Calculations on transition state 3 in the aqueous-phase Si–O scission of the SiO2 model cluster Si(OSiH3)2(OH)-OH by H3PO4 (3 further explicit waters, etchant at 1 mol/L, associative path; at this point: Si-O breaks) with B3LYP-D4/C-PCM yield a Si(central)–O(leaving) bond length of 2.344 angstrom and an unsigned wavenumber of the imaginary mode of 104 1/cm. With r2SCAN, we obtain for a Cl interstitial defect (Cl_i) in diamond cubic Si (remark: may be far off, from a poor partition) a Bader charge on Cl for defect charge state q = +1 of -0.93 e. With scalar-relativistic PBE0, we obtain for a single gas-phase pair of neutral Mn and Au atoms (lowest state identified, atoms colliding head-on, vs. initial relative kinetic energy) (remark: not checked against measurements) a distance of closest approach at 1 eV of 1.896 angstrom, a distance of closest approach at 3 eV of 1.800 angstrom, a distance of closest approach at 10 eV of 1.615 angstrom, a distance of closest approach at 30 eV of 1.381 angstrom, a distance of closest approach at 100 eV of 1.099 angstrom and a distance of closest approach at 300 eV of 0.868 angstrom. With r2SCAN+rVV10, we obtain for bis(ethylcyclopentadienyl)ruthenium adsorbed on a full inhibitor layer of bis(dimethylamino)dimethylsilane (bound by SiMe2(NMe2)2 + 2 H* → SiC4H13N* + C2H7N; 2.0 per nm²) on amorphous WO3 with 4.1 OH per nm² (a model of tungsten's native oxide) (1.46 nm² cell) (remark: not checked against measurements; one patch of a glass that a learned potential made) an adsorption energy for molecular (undissociated) adsorption, negative if favorable of -0.82 eV. With B2GP-PLYP-D3(BJ)//ωB97X-D3(BJ), we obtain for the gas-phase dissociation CuCp2 → CuCp + Cp (remark: not checked against measurements) a BDE at 0 K of 1.45 eV. Calculations on scission of AlBrCl2* into AlBrCl* and Cl* on γ-TiAl(110) terminated by Al with optB88-vdW//rev-vdW-DF2 (remark: the same calculation in rev-vdW-DF2 missed its lab check) yield an energy barrier for the surface reaction from the adsorbed initial state of 0.21 eV and an E_TS − E(gas-phase reactant) of -1.84 eV. Calculations on t-phase ZrO2 (P42/nmc) with 6.25% Ga (cation-site basis) and 1.56% compensating O vacancies (O-site basis) (polar-phase (111) in-plane lattice, ε_∥ = 0%, this phase in its lowest-energy epitaxial orientation, single quasirandom Zr30Ga2O63 supercell) with r2SCAN (remark: not checked against measurements) yield an average high-frequency dielectric constant ε_∞ of 4.99. Calculations on a surface Hf atom (bonded to 7 O; 1.8 Å below the adsorbate-free surface's top heavy atom) beside intact adsorbed TaCl5 on HfO2(-111) (monoclinic, hydroxylated, 2.3 terminal OH nm⁻² + 2.3 bridging OH nm⁻²) (adsorption density 0.76 nm⁻²) with r2SCAN+rVV10 (remark: a bond of the surface opens) yield a shortest Hf–O bond length of 2.05 angstrom and a largest bond length d(Hf–O) of 2.26 angstrom. Calculations on the gas-phase dissociation AlF3(OMe2)⁺ (in loosely held pieces) → AlF2(OMe2)⁺ + F with ωB97M-V//ωB97X-D3(BJ) (remark: not checked against measurements) yield a dissociation energy D_0 of 2.14 eV. Calculations on a C atom (in C6H15O3Si; bonded to 3 H and C; one of 3 alike) of reacted Si(OEt)4 (split into C6H15O3Si (on O and Zn) and C2H5O (on Zn)) on clean amorphous InGaZnO4 surface (adsorption density 0.86 nm⁻²) with PBEsol ΔSCF on r2SCAN+rVV10 geometries (remark: not checked against measurements; one small patch, and a learned potential made the glass; other products may be lower) yield a core-level C 1s binding-energy shift (relative to C bonded to 3 H and C in gaseous Si(OEt)4) of -0.07 eV. Calculations on a single gas-phase pair of neutral Ga and Sr atoms (pair energy minus the sum of the isolated-atom energies, lowest state found) with scalar-relativistic LDA (remark: not checked against measurements) yield an interaction energy at a separation of 2 Å of 2.970 eV, an interaction energy at a separation of 2.2 Å of 1.011 eV, an interaction energy at a separation of 2.4 Å of 0.007 eV and an interaction energy at a separation of 2.6 Å of -0.425 eV. With transition-state theory on optB88-vdW//r2SCAN+rVV10, we obtain for the reaction [C2H3O2]* + Ru(dmbd)(CO)3 → [C2H3O2]Ru(dmbd)(CO)2* + CO (Ru(dmbd)(CO)3 = tricarbonyl(2,3-dimethylbutadiene)ruthenium) at a full inhibitor layer of acetic acid (bound by AcOH → C2H3O2* + ½ H2; 6.7 per nm²), less one molecule per cell, on Cu (111), bare (surface cell area 1.48 nm², p = 10 Pa) (remark: not checked against measurements; an unconfirmed saddle; with estimated vibrations) an Arrhenius activation energy of the reaction from the adsorbed state at 250 °C of 2.03 eV, a log k (base 10, k in s⁻¹) for the surface reaction from the adsorbed state at 250 °C of -8.5, a log10 of the reverse rate constant in s⁻¹ at 250 °C of 7.2 and a log10 of the reactive sticking probability at 250 °C of -20.5.